Simulation summary

Task: estimate the hybrid DFT (HSE06) result for V_As near the interface of coherently strained In0.5Al0.5As on In0.5Ga0.5As(001) (2.2 Å into the In0.5Al0.5As from interface 1, at a site bonded to 2 Al + 2 In) (remark: one site in one model; one charge is only metastable; the defect moves or rebonds away from this site; includes a wider rearrangement of the stack; not converged with the cell's size; this method missed its lab check).
Answer: vertical CTL from q = -2 to q = -3 with respect to the In0.5Ga0.5As VBM 1.36 eV, E_relax after vertical transition (-2 → -3) 0.27 eV, vertical CTL from q = -3 to q = -2 with respect to the In0.5Ga0.5As VBM 0.84 eV, E_relax after vertical transition (-3 → -2) 0.25 eV and ΔQ = (Σ mi ΔR_i²)^½ between charge states -2 and -3 6.2 amu^½ Å

Task: estimate the hybrid DFT (HSE06) result for an As vacancy near the interface of Al2O3 on cation-terminated In0.5Ga0.5As(001) (4.9 Å into the In0.5Ga0.5As from interface 1, the upper cation-terminated (001) face of In0.5Ga0.5As against Al2O3, at a site bonded to 2 Ga + 2 In) (remark: one site in one model; one charge is only metastable; includes a wider rearrangement of the stack; not converged with the cell's size; this method missed its lab check; includes rebonding).
Answer: vertical CTL from q = +2 to q = +1 with respect to the In0.5Ga0.5As VBM 0.28 eV, E_relax after vertical transition (+2 → +1) 0.84 eV and ΔQ = (Σ mi ΔR_i²)^½ between charge states +2 and +1 12.6 amu^½ Å